DFT results

trigonal Sc₂CF₂ in P3̄m1, two-dimensional crystal, 4 layers thick by HSE12s -> conduction band minimum below the vacuum level 3.4 eV
ScAu3O6 in P-1, Zn substituting for Au (site 1 of 3), 1 in 9 by HSE06 (remark: doubtful: it includes the strain energy of another functional's geometry) -> ΔE_sub -1.0 eV
WIr3 in Pm-3m by WC (remark: doubtful: it includes the strain energy of another functional's geometry) -> heat of formation -0.3 eV atom⁻¹
tetragonal ordered In₀.₂Al₀.₈P (100) in I4̄, 4.4 Å slab by HISS -> conduction band minimum below the vacuum level 4.6 eV
monoclinic ZrTeS₄ in P2/m, two-dimensional crystal, 3 layers thick by rVV10 -> VBM depth below vacuum 6.2 eV
InGaZnO4 in R3m, Re substituting for Zn, 1 in 4 by PET-OMat-S (machine-learned potential) -> ΔE_sub 4.9 eV
zircon-type ZrSiO₄, Cr replacing Si (Cr(Si)), substitution level 1/8 by HSE06 -> ΔE_sub 3.8 eV
hexagonal ordered ScAs₀.₅Sb₀.₅ in P6₃/mmc, Te replacing Sb (Te(Sb)), substitution level 1/8 by LDA (remark: doubtful) -> mean density of states in a window of roughly ±0.4 eV centred on EF 0.344 states/eV per atom